Calculated properties

r²SCAN run on amorphous In-Ga oxide (In:Ga = 1:1), In atom (with a share of the trapped electrons; neighbours O at 2.10, 2.10 and 2.20 Å; nearest metal Ga at 2.60 Å; 2.92 Å from the defect) at interstitial H (charge -1; as a hydroxyl; nearest metals Ga at 2.5 Å, In at 2.6 Å, In at 2.8 Å, In at 2.9 Å and In at 3.0 Å) (remark: a learned potential made the glass; metals trap two of the electrons, and in HSE06 such forms are almost never as stable as charge +1; includes a lasting rearrangement of the glass) finished: gain ΔNs in sphere-integrated s-state occupation, referenced to the same atom in the defect-free system = 0.16
B3LYP-D4/C-PCM with no outer waters run on [VCl₂(OH)(H₂O)₃] (solvent: water), S = 1 state in an octahedral environment finished: V–Cl bond distance = 2.378 angstrom, vanadium–hydroxide bond length = 1.837 angstrom, d_min(V–OH2) = 2.123 angstrom, max. vanadium–water bond length r(V–Ow) = 2.220 angstrom
GGA-PBEsol run on 4-atom Au nanocluster on adsorbate-free beta-Mo₂N(001), energetically preferred 3D or upright adsorption geometry finished: minimum Au-Au interatomic distance in the cluster = 2.58 angstrom, shortest distance to a surface Mo atom = 2.65 angstrom, net atomic charge summed over the cluster, Bader method = -1.32 e, sum of the Hirshfeld spin moments of the cluster atoms = 0.0 μ_B, E_adh (vs. isolated cluster at its as-adsorbed geometry, positive if bound) = 6.95 eV
DD-RSH-CAM run on α-trisilicon tetranitride in P31c, zinc interstitial defect (remark: the guest may have taken a host atom's site) finished: shortest Zn–N bond length, q = -3 = 1.93 angstrom, shortest Zn–N bond length, q = -4 = 1.97 angstrom
LDA on r2SCAN+rVV10 geometries run on 180° ferroelectric domain wall parallel to (100) in the polar orthorhombic (Pca2_1) phase of ZrO₂, tetragonal displacement pattern conserved, polar layers translated by 1/2 unit cell, (εa, εb) = (0%, +3%) perpendicular to P (remark: not checked against measurements) finished: domain wall energy = 365.6 mJ/m²
r2SCAN+rVV10 run on Ti-doped tetragonal HfO₂ (P42/nmc) with 6.25% of the cation sites substituted, coherent with the (001) plane of the polar phase at -3% biaxial strain, in its own most stable orientation, one SQS supercell (Hf₃₀Ti₂O₆₄) (remark: the tetragonal cell is distorted, and is tetragonal only on average) finished: average dynamical charge of Ti, Born (transverse) = 5.18 e, average dynamical charge of Hf, Born (transverse) = 5.24 e, average dynamical charge of O, Born (transverse) = -2.62 e
harmonic transition-state theory on RPBE//rev-vdW-DF2 run on dissociation of adsorbed CH₃CH(CH₃)NCCHN into adsorbed CH₃C(CH₃)NCCHN and H on the Co/Si-terminated CoSi(100) surface finished: base-10 logarithm of the forward reaction rate constant in s⁻¹ at 200 °C = 1.2, base-10 logarithm of the forward reaction rate constant in s⁻¹ at 300 °C = 3.2, base-10 logarithm of the forward reaction rate constant in s⁻¹ at 400 °C = 4.6, lg(k_rev/s⁻¹) at 300 °C, site-normalised, unit coverages = 8.5
ωB97M-V//ωB97X-D3(BJ) run on the gas-phase dissociation ZnMe(OEt)⁺ → Zn(OEt) + CH3⁺ (remark: not checked against measurements) finished: reaction energy for dissociation at 0 K = 4.12 eV
ωB97M-V//ωB97X-D3(BJ) run on gas-phase dissociative ionization e⁻ + HfCp(NH2)2 → Hf(NH2)2⁺ + Cp + 2 e⁻ (remark: not checked against measurements) finished: thermodynamic threshold energy at 0 K = 10.60 eV
r²SCAN run on non-crystalline In–Ga–Zn oxide with [In]:[Ga]:[Zn] = 2:3:1, Ga atom (bonded to 5 O; to 4 O without the defect; 3.89 Å from the defect) at an O vacancy holding one H (charge -1; as H on metal; the missing O was bonded to 2 In and 1 Ga; nearest metals Ga at 1.8 Å, In at 2.2 Å, In at 2.2 Å, Ga at 3.4 Å and In at 3.5 Å) (remark: such values missed their lab check; a learned potential made the glass; it may ionize in a larger cell; metals trap two of the electrons, and in HSE06 such forms are almost never as stable as charge +1; includes a lasting rearrangement of the glass) finished: NQCC C_Q for Ga-71 = -11.9 MHz, asymmetry parameter η of the electric field gradient tensor = 0.83
r²SCAN run on polar orthorhombic (Pca21) Hf0.5Zr0.5O2 with Dy on 6.25% of the cation sites and compensating vacancies on 1.56% of the O sites, stress-free, one quasi-random Hf15Zr15Dy2O63 cell finished: mean static relative permittivity at constant strain = 23.7, ε11^S (static, a = long axis) = 20.4, constant-strain static dielectric constant, b-axis component = 25.1, static dielectric constant along the polar c axis at fixed strain = 25.5
transition-state theory on r2SCAN+rVV10 run on clean W(110) surface, isopropanol adsorbed, 1.13 nm² surface unit cell, gas-phase pressure of 10 Pa finished: log10 of the equilibrium fractional coverage of the molecular (non-dissociated) precursor state at 250 °C, ignoring its reactions = -1.1
ωB97X-D3(BJ) run on intermediate of the gas-phase reaction Zr(N(CH3)2)4 + cyclo[OSiH2OSiH2] → Zr(OSiH2OSiH2N(CH3)2)(N(CH3)2)3, singlet, with both the old and the new bonds; second reactant: a molecular model of a siloxane ring of two Si; surface modeled: silica finished: Si–N distance (bond formed in the reaction) = 1.92 angstrom, Mayer bond order for the silicon–nitrogen bond established in the course of the reaction = 0.67
PBE0-D3(BJ)/SMD//B3LYP-D4 run on aqueous cleavage of the Si-O bond of Si(OH)2-O in the ring Si(OH)2O(Si(OH)2O) (a cluster model of strained SiO2) by HF with H3O⁺, 3 additional explicit water molecules, 1 M preassociated etchant, associative pathway (remark: this method missed its lab check; the change with temperature is unreliable) finished: per-bond log10 TST rate (rate in s⁻¹) for 1 M preassociated etchant at T = 80 °C = 6.4
LAK + Boltzmann transport run on P-3m1 Pt2Al3(01-12) with 15.9 O atoms per nm², deposited at random and annealed, ensemble average over 2 supercells, each 151 Å² in surface area (remark: the same calculation in r2SCAN missed its lab check on pure metals) finished: diffuse scattering fraction 1 - p (0 for specular scattering) = 0.890, ⟨Δρ·d⟩ per surface, average over current directions, thick film = 25.95 μΩ cm nm, Δρ·d per surface, thick-film limit, I ∥ [21̄1̄0] = 20.23 μΩ cm nm, Δρ·d per surface, thick-film limit, I ∥ [011̄1̄] = 31.67 μΩ cm nm
rev-vdW-DF2//r2SCAN+rVV10 run on NF3 adsorbed on amorphous InGaZnO4 with 6.9 OH per nm², coverage 0.86 per nm², intact (remark: not checked against measurements; one small patch, and a learned potential made the glass; the surface is metastable, as it has a lower form; at best metastable, as a reacted form is lower in r2SCAN+rVV10) finished: adsorbate binding energy Eb (more negative = stronger binding) = -0.23 eV
HSE run on zinc-blende SiGe in F-43m, Co on Si's site, an ordered alloy, in its lowest form at each charge (remark: not checked against measurements) finished: (-1/-2) CTL above the VBM = 0.59 eV, ∂(ε(-1/-2) − E_VBM)/∂P = 9 meV/GPa, pressure coefficient of EC − ε(-1/-2) = -27 meV/GPa
HSE06-D3(BJ)//r2SCAN+rVV10 run on Cu₂O(100) with 5.6 bridging OH per 100 Å² (model for the native oxide on copper), reaction [C2H5O]* + Ru(tmm)(CO)3 → [C2H5O]Ru(tmm)(CO)2* + CO (Ru(tmm)(CO)3 = tricarbonyl(trimethylenemethane)ruthenium) at a full inhibitor layer of ethanol (bound by EtOH + OH* → C2H5O* + H2O; 5.6 per nm²), less one molecule per cell,, 1.43 nm² supercell (remark: not checked against measurements; a surface atom is drawn up, over an unknown barrier) finished: reaction energy with the products still adsorbed, referenced to the separated reactants = 2.06 eV, energy of the separated products relative to the separated reactants = 3.02 eV
harmonic transition-state theory on RPBE//rev-vdW-DF2 run on CHC* → C2* + H* on Ru(101̄1) finished: base-10 logarithm of the forward reaction rate constant in s⁻¹ at 200 °C = -1.0, base-10 logarithm of the forward reaction rate constant in s⁻¹ at 300 °C = 1.5, base-10 logarithm of the forward reaction rate constant in s⁻¹ at 400 °C = 3.3, lg(k_rev/s⁻¹) at 300 °C, site-normalised, unit coverages = 4.9
transition-state theory on r2SCAN+rVV10 (no better than guessing on published processes) run on bare TiN(100) versus amorphous SiO2 with 4.1 OH per nm², initial uptake of MoCl5 after the inhibitor methanethiol (100 Pa; a layer with a one-molecule gap in each cell wherever it stays), precursor at 10 Pa (remark: this method missed its lab check on sticking probabilities; first steps on ideal surfaces, not a film's selectivity; one patch of a glass that a learned potential made; the slab has a lower form; this approach missed its lab check on selectivity; uptake on SiO2 may be too low; uptake on TiN(100) is rough) finished: lg of the uptake rate on TiN(100) relative to that on SiO₂, at 250 °C = 1.0, lg of the uptake rate on TiN(100) relative to that on SiO₂, at 400 °C = 1.2
one-shot HSE06 on r2SCAN+rVV10 orbitals and geometries run on free-standing Al₂O₃(100) (θ parent phase, C2/m, thickness of 6 cation layers), indexed on a 11.8 × 2.9 × 5.6 Å cell, 2×1 cell, with 1 × (O added as a peroxide) on each face per 33 Å² cell (remark: not checked against measurements; the k-mesh can miss a band edge) finished: electron affinity from the bulk CBM, averaged over both surfaces = 1.65 eV
r2SCAN+rVV10//rev-vdW-DF2 run on CH₃CH₂CH* -> CH₃CH₂C* + H* on IrSi(011) with Si termination, in the b < a < c setting (remark: the same calculation in rev-vdW-DF2 missed its lab check) finished: reaction barrier measured from the adsorbed reactant = 1.19 eV
CCSD(T)//PBE0-D3(BJ) run on the gas-phase reaction ZnF2 + H2S → ZnF(SH) + HF (remark: not checked against measurements; the reactants first form a complex; the barrier from the reactants' complex may be much higher) finished: one-step activation enthalpy at 298 K relative to the separated reactants = -15.5 kJ mol⁻¹
r2SCAN+rVV10 run on CoCl₂(101̄4) surface, reaction Co(THF)* + 2 Cl* → Co vacancy + CoCl2(THF)(g) at a top Co atom (originally bonded to 5 Cl), 1.49 nm² surface cell (remark: not checked against measurements) finished: ΔE_des of the etch product = 2.81 eV
r²SCAN run on Sc-substituted polar orthorhombic ZrO₂ with Sc on 6.25% of cation sites and 1.56% of the O sites vacant to compensate it, biaxially strained (-1%) (111) film, one Zr₃₀Sc₂O₆₃ special quasi-random supercell, monodomain state, direction 1 the long axis and direction 3 the polar axis, with P measured from fluorite (remark: not checked against measurements) finished: piezoelectric strain coefficient d33,f of a clamped thin film, normal to the film plane = -2.31 pm/V
GGA-PBEsol run on GaN (wurtzite), La content 33.3% of cation sites, (0001) growth plane, 0% biaxial strain, one quasi-random Ga₃₂La₁₆N₄₈ simulation cell, free of domain walls (remark: the same calculation in r2SCAN+rVV10 missed its lab check) finished: piezoelectric strain coefficient d33,f of a clamped thin film, normal to the film plane = 5.70 pm/V
r2SCAN+rVV10 run on one Cu atom on free-standing monolayer graphene with a single-hexagon pore of six missing atoms, as adsorbed (remark: this method missed its lab check) finished: atom–sheet distance, measured from the sheet's mid-plane = 0.00 angstrom
PBE0-D3(BJ)/SMD//B3LYP-D4 run on attack by two HF(aq) on the SiN_x model cluster Si(OH)₃-NHSiH₃ with rupture of the Si–N bond, 3 additional explicit water molecules, 1 M preassociated etchant, associative pathway (remark: this method missed its lab check; the change with temperature is unreliable; ωB97M-V's Si-N barriers are far below those from measured etch rates) finished: per-bond log10 TST rate (rate in s⁻¹) for 1 M preassociated etchant at T = 80 °C = 5.6
r2SCAN+rVV10 run on one Fe atom on free-standing monolayer 1T-PtSe2 with one Pt vacancy (remark: not checked against measurements; may not be converged; the atom pulls one of the sheet's from its place; leaving the opening costs more) finished: ΔE‡ for downward passage through the sheet, relative to the landing site on the upper face = 4.22 eV, crossing barrier from the lower face to the upper face, with the landed adatom as initial state = 0.78 eV
r2SCAN+rVV10 run on polar orthorhombic (Pca21) HfO₂ with Te on 3.12% of the cation sites, 0 GPa, Hf₃₁TeO₆₄ quasirandom supercell, single configuration, single domain, 1-axis on the long axis, 3-axis on the polarization vector as defined from cubic fluorite (remark: not checked against measurements) finished: piezoelectric constant e33 = -1.23 C/m², piezoelectric constant e31 = -1.58 C/m², piezoelectric constant e32 = -1.35 C/m², piezoelectric constant e15 = -0.24 C/m², piezoelectric constant e24 = 0.63 C/m²
HSE06 on r2SCAN geometries run on non-crystalline In–Ga–Zn oxide with [In]:[Ga]:[Zn] = 1:2:1, In atom (neighbours O at 2.13, 2.18, 2.20, 2.22 and 2.46 Å; nearest metal Zn at 3.15 Å; 1.93 Å from the defect) with the most spin in its sphere at an O vacancy (charge +1; the missing O was bonded to 1 In, 1 Ga and 1 Zn; nearest metals In at 1.9 Å, Zn at 2.0 Å, Ga at 2.7 Å, Zn at 3.4 Å and Ga at 3.5 Å) (remark: not checked against measurements; a learned potential made the glass; it may ionize in a larger cell; this method's Ga and In couplings were 30 to 70% too small in two measured radicals; the isotropic part lacks core polarization; this form is never the stable one in HSE06) finished: isotropic part of the ¹¹⁵In hyperfine tensor = 4113 MHz, principal ¹¹⁵In hyperfine coupling constant of least magnitude = 4041 MHz, intermediate-magnitude principal value of the ¹¹⁵In hyperfine tensor = 4041 MHz, ¹¹⁵In hyperfine interaction along the principal axis of strongest coupling = 4258 MHz
PBEsol on rescaled r2SCAN geometries run on ZrN in Fm-3m, free-standing 0.61 nm diameter [110] nanowire, 8 atoms per repeat, as Zr4N4 (remark: this method missed its lab check on elements' work functions; counted from a Fermi level inside its gap) finished: electron work function = 3.27 eV